DFT results

rMS-RPBEl predicts that the Zr4N5 (001) surface [C2/m] (film thickness 20.4 Å) has a WF of 3.17 eV.

HSE12s predicts that a sheet of SnTeS4 [P2/m] (1 monolayer) has an electron affinity of 4.96 eV.